| formula | case | theory | remark | result |
|---|---|---|---|---|
| amorphous HfO2 with 6.7 OH per 100 Å² of surface | reaction C6H12BO3* + H* → C6H13BO3 at a full inhibitor layer of pinacolborane (bound by HBpin + H* → BC6H12O2* + H2; 3.3 per nm²), lateral cell area: 1.19 nm² | transition-state theory on ωB97M-V//r2SCAN+rVV10 | r2SCAN+rVV10 missed its lab check on layers' densities and losses; one patch of a glass that a learned potential made | Arrhenius Ea of the forward reaction at 250 °C 1.22 eV; log10(kf/s⁻¹) at 250 °C 1.2; decadic logarithm of the reverse reaction rate constant, k in s⁻¹, at 250 °C 8.8; EA (Arrhenius) for volatile product desorption at 250 °C 1.57 eV; log10(k_des/s⁻¹) of the gaseous product at 250 °C 3.5 |
| amorphous Al2O3 with 7.2 OH per 100 Å² of surface | reaction C4H10O3P* + H* → BuPO3H2 at a full inhibitor layer of butylphosphonic acid (bound by BuPO3H2 + OH* → PC4H10O3* + H2O; 5.4 per nm²), lateral cell area: 1.11 nm² | transition-state theory on rev-vdW-DF2//r2SCAN+rVV10 | r2SCAN+rVV10 missed its lab check on layers' densities and losses; a higher saddle may lie on the way; one patch of a glass that a learned potential made; the slab has a lower form | Arrhenius Ea of the forward reaction at 250 °C 1.06 eV; log10(kf/s⁻¹) at 250 °C 2.8 |
| amorphous TiO2 with 4.1 OH per 100 Å² of surface | reaction C5H13O3Si* + H* → C5H14O3Si at a full inhibitor layer of trimethoxy(propyl)silane (bound by Si(nPr)(OMe)3 + H* → SiC5H13O2* + CH4O; 2.0 per nm²), lateral cell area: 1.46 nm² | transition-state theory on ωB97M-V//r2SCAN+rVV10 | r2SCAN+rVV10 missed its lab check on layers' densities and losses; one patch of a glass that a learned potential made; with estimated vibrations | Arrhenius Ea of the forward reaction at 250 °C 0.85 eV; log10(kf/s⁻¹) at 250 °C 5.0; decadic logarithm of the reverse reaction rate constant, k in s⁻¹, at 250 °C 12.8; EA (Arrhenius) for volatile product desorption at 250 °C 1.99 eV; log10(k_des/s⁻¹) of the gaseous product at 250 °C 1.0 |
| clean Cu(111) | reaction C4H10O3P* → C4H10O2P* + O* at a full inhibitor layer of butylphosphonic acid (bound by BuPO3H2 → PC4H10O3* + ½ H2; 5.4 per nm²), lateral cell area: 1.48 nm² | transition-state theory on optB88-vdW//r2SCAN+rVV10 | r2SCAN+rVV10 missed its lab check on layers' densities and losses; other bonds change too | Arrhenius Ea of the forward reaction at 250 °C 2.31 eV; log10(kf/s⁻¹) at 250 °C -9.1; log10 of the one-way (forward) rate per site in s⁻¹ at 250 °C, with no reverse reaction -9.1 |
| a-Si3N4 slab terminated by NH2 (4.3 nm⁻²) and NH (4.3 nm⁻²) | reaction C7H5O2* + H* → PhCOOH at a full inhibitor layer of benzoic acid (bound by PhCOOH + NH2* → C7H5O2* + NH3; 4.3 per nm²), lateral cell area: 1.16 nm² | transition-state theory on rev-vdW-DF2//r2SCAN+rVV10 | r2SCAN+rVV10 missed its lab check on layers' densities and losses; its edge-sharing tetrahedra may be unusually reactive; one patch of a glass that a learned potential made; the saddle may be that of another motion; the slab has a lower form | Arrhenius Ea of the forward reaction at 250 °C 2.26 eV; log10(kf/s⁻¹) at 250 °C -8.0 |
| amorphous SiO2 with 4.1 OH per 100 Å² of surface | reaction C4H7O2* + H* → C3H8 + CO2* at a full inhibitor layer of butanoic acid (bound by nPrCOOH + OH* → C4H7O2* + H2O; 3.4 per nm²), lateral cell area: 1.45 nm² | transition-state theory on HSE06-D3(BJ)//r2SCAN+rVV10 | r2SCAN+rVV10 missed its lab check on layers' densities and losses; a higher saddle may lie on the way; one patch of a glass that a learned potential made; the slab has a lower form; with estimated vibrations | Arrhenius Ea of the forward reaction at 250 °C 3.81 eV; log10(kf/s⁻¹) at 250 °C -23.2; decadic logarithm of the reverse reaction rate constant, k in s⁻¹, at 250 °C 5.6 |
| bare W(110) | reaction C2H5S* → C2H5* + S* at a full inhibitor layer of ethanethiol (bound by EtSH → C2H5S* + ½ H2; 6.1 per nm²), 1.48 nm² cell | transition-state theory on rev-vdW-DF2//r2SCAN+rVV10 | r2SCAN+rVV10 missed its lab check on layers' densities and losses; other bonds change too | Arrhenius Ea of the forward reaction at 250 °C 0.52 eV; log10(kf/s⁻¹) at 250 °C 8.0; log10 of the one-way (forward) rate per site in s⁻¹ at 250 °C, with no reverse reaction 8.0 |